Simulation summary

1. Zn2GeS4 in I-42m, neutral S vacancy, S-rich: r2SCAN meta-GGA E_form 2.41 eV
2. TiRhSi in Pnma, orthorhombic: r2SCAN meta-GGA magnetic moment 0.03 μ_B/atom
3. Ba2ZnSi2O7 in C2/c: r2SCAN+rVV10 energy separation to the next conduction band at the CBM 1.01 eV, smallest separation ΔE_min to the next band for near-edge hole states 0.02 eV, mh* along the lightest direction 2.03 m0, effective hole mass mh* along the direction of largest mass 13.27 m0, energy separation between the VBM and the opposite-spin valence band edge 0.00 eV, energy separation between the highest and second-highest valence bands at the VBM k-point 0.14 eV
4. HfNb5C6 in C2/m, monoclinic: DFT (PBEsol) volume per atom 11.2 Å³ per atom
5. MnP-type platinum silicide, (111) facet: r2SCAN meta-GGA work function 5.14 eV [experimental value: PtSi (Pnma): work function 4.97 eV]
6. Zr3InC in Cmcm, orthorhombic: r2SCAN meta-GGA volume per atom 19.2 Å³ per atom
7. monazite-type calcium sulfate: HSE06 hybrid DFT calculated band gap 8.21 eV
8. Li2CaO2 in P-3m1, trigonal, gap: HSE06, wavelength: 589, thickness: 500: r2SCAN with independent particles and HSE06's gap, at long wavelengths n(0) (IPA) 1.73, independent-particle birefringence Δn in the long-wavelength limit 0.003
9. ordered CaCd0.5Zn0.5S2 in I-42m, tetragonal: r2SCAN meta-GGA ΔEf -1.47 eV per atom
10. Ca2Ge7O16 in P-4b2, tetragonal, (201) facet: band alignment (HSE06, as a correction to r2SCAN) (remark: about 1.2 eV more on a face of like energy) HSE06 hole injection barrier from cubic SiC 1.61 eV
11. Ti6Ge5 in Ibam, orthorhombic: r2SCAN+rVV10 shear modulus G 95 GPa, Young modulus 234 GPa
12. NbRh in Pmma: r2SCAN meta-GGA elongation of the Wulff shape 1.02, Wulff shape flatness 1.04, area fraction of the dominant facet family in the Wulff shape 16.1 %, Wulff-averaged surface energy 2.39 J/m2, formation energy of a 5-nanometer particle -0.152 eV per atom, sphericity of the equilibrium crystal shape 0.95